Ti5Al2C3 (space group R-3m), V substituting for Al, 1 in 8
functional: DFT (r2SCAN)
lattice constant a: 3.057 Å
cell length c: 48.68 Å
doped-site bond distance d_avg, averaged over the 12 nearest neighbours: 2.977 Å
relative variation of the volume per atom: -0.112 %

ordered Cd0.5Hg0.5Te (space group I-42d, no. 122), Ga on the Cd site (Ga_{Cd}), substituted fraction x = 1/8
functional: DFT (PBEsol)
remark: doubtful
substitution energy E_sub: 0.5 eV

IrSnTe4 (space group C2/m), (010) surface, 4.1 Å film
functional: optB88-vdW
remark: doubtful: it includes the strain energy of another functional's geometry
specific surface energy: 0.6 J m-2

Cs2WClBr5 (space group I4mm, no. 107), Na on the Cs site (Na_{Cs}), substituted fraction x = 1/8
functional: DFT (r2SCAN)
lattice constant a: 7.543 Å
cell length c: 10.68 Å
relative variation of the volume per atom: -1.043 %

Ta4PtNi (space group P4/mcc, no. 124)
functional: r2SCAN+rVV10
formation energy: -0.3 eV/atom

Ca2SnTe3 (space group Immm, no. 71), (010)-oriented surface, 9.5 Å thick
functional: HISS
ionization potential (IP): 4.9 eV

Y5Bi4Se (space group I4/m)
functional: PET-OMAD-S (machine-learned potential)
volume: 29 Å³/atom

ordered Cd0.4Zn0.6Se0.4Te0.6 (space group Cm, no. 8)
functional: DFT (PBEsol)
volume: 28 Å³/atom

PH4I (space group P4/nmm), sheet, 3 layers
functional: vdW-DF-C09
electron affinity (EA): 3.2 eV

L12 UIr3
functional: r2SCAN+SOC
remark: doubtful: it includes the strain energy of another functional's geometry
formation energy: -0.7 eV/atom

K2NaScF6, (100)-oriented film, slab thickness of about 12 Å
functional: DFT-LDA
electron affinity (EA): 2.2 eV

Y2Ir3Si5 (space group C2/c, no. 15), In on the Si site (In_{Si}) (site 3 of 3), substituted fraction x = 1/20
functional: SevenNet-0 (machine-learned potential)
substitution energy E_sub: 1.6 eV